Simulation summary

Crystal & Symmetry & Functional & Atomic volume [Å^3/atom] \\
\hline
GdY$_2$MoB$_7$ & Cmcm, orthorhombic & PBE+U & 12.1 \\